DFT (r2SCAN) run on InMgPt (F-43m) finished: nearest neighbours (Mg–Pt) = 2.74 Å, nearest neighbours (Pt–In) = 2.74 Å
DFT (r2SCAN) run on BaO3Si (C2/c) finished: nearest neighbours (Si–O) = 1.59 Å, nearest neighbours (Ba–O) = 2.66 Å
DFT (r2SCAN) run on MnSc2Zn6 (P-3m1) finished: nearest neighbours (Mn–Zn) = 2.53 Å, nearest neighbours (Sc–Zn) = 2.96 Å
r²SCAN+U run on Na2Ni3Cl8 (R-3m) finished: nearest neighbours (Ni–Cl) = 2.42 Å, nearest neighbours (Na–Cl) = 2.77 Å